{"formula": "monoclinic HfO2", "sg": "P21/c", "case": "interstitial N, charge +2, spin 1/2, about C1 symmetry, nucleus: O with 4 Hf at 2.08 to 2.26 Å, 2.42 Å from the atom with the most spin", "xc": "hybrid DFT (HSE06)", "a_iso(¹⁷O) [MHz]": -12.6, "¹⁷O anisotropic HFCC A_aniso (A∥ = A_iso + 2A_aniso) [MHz]": -3.54, "¹⁷O quadrupolar coupling constant CQ [MHz]": -1.17, "η": 0.44, "∫(ρ↑ − ρ↓) dV over the atom's Voronoi cell [electrons]": 0.019, "integrated s spin density inside the atomic PAW sphere [electrons]": 0.002}
{"formula": "alpha-quartz silica", "sg": "P3221", "case": "zirconium–vacancy complex (Zr_Si–V_O), charge -1, spin 1/2, about C1 symmetry, nucleus: O with 2 Si at 1.60 to 1.68 Å, 3.91 Å from the atom with the most spin", "xc": "r2SCAN on HSE06 geometries", "remark": "in a test radical the isotropic part was over 25% off the all-electron value", "a_iso(¹⁷O) [MHz]": -7.12, "¹⁷O anisotropic HFCC A_aniso (A∥ = A_iso + 2A_aniso) [MHz]": -2.26}
{"formula": "α-alumina", "sg": "R-3c", "case": "silicon–vacancy complex (Si_Al–V_Al), charge 0, spin 1, about C1 symmetry, nucleus: O with 3 Al at 1.77 to 1.85 Å, 3.11 Å from the atom with the most spin", "xc": "r2SCAN on HSE06 geometries", "remark": "in a test radical the isotropic part was over 25% off the all-electron value", "a_iso(¹⁷O) [MHz]": -12.0, "¹⁷O anisotropic HFCC A_aniso (A∥ = A_iso + 2A_aniso) [MHz]": -10.1}
{"formula": "ordered Hf0.5Zr0.5O2", "sg": "Pc", "case": "gallium-for-hafnium substitution (Ga_Hf), polar orthorhombic phase, Hf and Zr in alternate (001) planes, charge +1, spin 1, about C1 symmetry, nucleus: O with 1 Hf at 2.05 Å and 2 Zr at 2.05 to 2.17 Å, 2.77 Å from the atom with the most spin", "xc": "PBEsol on HSE06 geometries", "remark": "a lower, rearranged state exists", "a_iso(¹⁷O) [MHz]": -2.38, "¹⁷O anisotropic HFCC A_aniso (A∥ = A_iso + 2A_aniso) [MHz]": -4.24, "¹⁷O quadrupolar coupling constant CQ [MHz]": -1.66, "∫(ρ↑ − ρ↓) dV over the atom's Voronoi cell [electrons]": 0.052}